Simulation summary

Calculations on the band of the antisymmetric C-H stretch of CH3 bonded to C (mixed with the C-H stretch of CH bonded to two C and two Mo; one mode per cell) at the reacting site after the step Pt(MeCp)Me3 → Pt(MeCp)Me2* + Me* on Mo(110) with no preadsorbed species (1.1 nm² per periodic cell) with DFT (PBEsol) (remark: not checked against measurements; other bonds also changed, which the equation doesn't show; the product may have lower forms) yield an absolute IR intensity A per cell (E-field perpendicular to the surface) of 0.0 km/mol.
Calculations on the band of the antisymmetric Si-C stretch of CH3 bonded to Si (mixed with the rock of CH3 bonded to Si; 2 modes per cell) at the reacting site after the step O-H* + SiMe3(NMe2) → O-SiMe3* + HNMe2 on Si(111) with each topmost Si atom capped by a single OH group (1.2 nm² per periodic cell) with DFT (PBEsol) (remark: not checked against measurements; an idealized termination; the product may have lower forms; rough, from few k-points) yield an IR intensity per cell summed over both in-plane directions of 1.5 km/mol.
Calculations on the band of the Ru-C stretch of CH bonded to two C and Ru (2 modes per cell) at the reacting site before the step O-Ru(EtCp)* + N2H4 → O-Ru(NHNH2)* + EtCpH (earlier: Ru(EtCp)(dmpd) binds at O-H and loses dmpd as Hdmpd; dmpd = 2,4-dimethylpentadienyl) on hydroxylated α-cristobalite SiO2(101) (single silanols, 4.9 OH/nm²) (1.6 nm² per periodic cell) with DFT (PBEsol) (remark: not checked against measurements; another conformer than in r2SCAN+rVV10; less sure, as it couples to atoms that were held; rough, from few k-points) yield an IR intensity per cell summed over both in-plane directions of 4.3 km/mol.
Calculations on the band of the Si-O stretch of O bonded to Ga and Si (mixed with the Ga-O stretch of O bonded to Ga and Si; one mode per cell) at the reacting site before the step O-SiH2(NHtBu)* + H2O → O-SiH2(OH)* + tBuNH2 (earlier: SiH2(NHtBu)2 binds at O-H and loses NHtBu as tBuNH2) on a-InGaZnO4 (6.9 OH/nm²) (1.2 nm² per periodic cell) with DFT (PBEsol) (remark: not checked against measurements; one small patch, and a learned potential made the glass; rough, from few k-points) yield an IR intensity per cell summed over both in-plane directions of 490 km/mol.
With DFT (PBEsol), we obtain for the band of the bend of NH bonded to two Si (mixed with the antisymmetric Si-N stretch of NH bonded to two Si; one mode per cell) at the reacting site after the step O-H* + Hf(NMe2)4 → O-Hf(NMe2)3* + HNMe2 on β-Si3N4(0001) with OH and NH coverages of 6.0 and 6.0 nm⁻² (1.5 nm² per periodic cell) (remark: not checked against measurements; the product may have lower forms) an absolute IR intensity A per cell (E-field perpendicular to the surface) of 3.1 km/mol.
Calculations on the band of the symmetric C-H stretch of CH3 bonded to N (2 modes per cell) at the reacting site before the step O-H* + O-SiMe2(NMe2)* → (O)2SiMe2* + HNMe2 (earlier: SiMe2(NMe2)2 binds at O-H and loses NMe2 as HNMe2) on hydroxylated α-Al2O3(0001) with a bridging OH density of 15.3 nm⁻² (1.4 nm² per periodic cell) with rev-vdW-DF2 (remark: not checked against measurements) yield an absolute IR intensity A per cell (E-field perpendicular to the surface) of 180 km/mol.
Calculations on the band of the antisymmetric deformation of CH3 bonded to N (the higher in wavenumber of 2 such; one mode per cell) at the reacting site after the step NMe2* → MeN=CH2* + H* (earlier: NMe2 is adsorbed alone) on bare Ru(0001) (1.0 nm² cell) with r2SCAN+rVV10 (remark: not checked against measurements; the product may have lower forms) yield an absolute IR intensity A per cell (E-field perpendicular to the surface) of 3.7 km/mol.
With rev-vdW-DF2, we obtain for the band of the S-H stretch of weakly hydrogen-bonded SH bonded to Ge (the higher in wavenumber of 2 such; one mode per cell) at the reacting site after the step S-H* + Hf(NMe2)4 → S-Hf(NMe2)3* + HNMe2 on SH/H-terminated Ge(100)-(2×1) (one of each per dimer, all SH on the same side of the dimer row) (1.3 nm² per periodic cell) (remark: not checked against measurements; the product may have lower forms) an absolute IR intensity A per cell (E-field perpendicular to the surface) of 0.0 km/mol.
With rev-vdW-DF2, we obtain for the band of the rock of CH3 bonded to Si (the 3rd highest in wavenumber of 3 such; one mode per cell) at the reacting site after the step SiMe3(NMe2) → SiMe3* + NMe2* on bare Cu(111) (0.9 nm² cell) (remark: not checked against measurements; the product may have lower forms) an absolute IR intensity A per cell (E-field perpendicular to the surface) of 0.0 km/mol.
Calculations on the band of the skeletal bend at CH bonded to two C and Ru (mixed with the antisymmetric Ru-C stretch of CH bonded to two C and Ru; 2 modes per cell) at the reacting site after the step O-H* + RuCp2 → O-Ru(C5H5)* + CpH on hydroxylated (-111)-oriented monoclinic HfO2 surface with 2.3 × 10¹⁴ terminal and 2.3 × 10¹⁴ bridging OH per cm² (1.3 nm² per periodic cell) with rev-vdW-DF2 (remark: not checked against measurements; the product may have lower forms) yield an absolute IR intensity A per cell (E-field perpendicular to the surface) of 8.2 km/mol.
Calculations on the band of the C-C stretch of CH bonded to two C and Ir (mixed with the bend of CH bonded to two C and Ir; skeletal bend at Ir bonded to two C and 9 Ir; the lower in wavenumber of 2 such; one mode per cell) at the reacting site before the step C5H5* + H* → CpH (earlier: CpH dissociates at a bond to H) on bare Ir(111) (1.0 nm² cell) with r2SCAN+rVV10 (remark: not checked against measurements) yield an absolute IR intensity A per cell (E-field perpendicular to the surface) of 0.5 km/mol.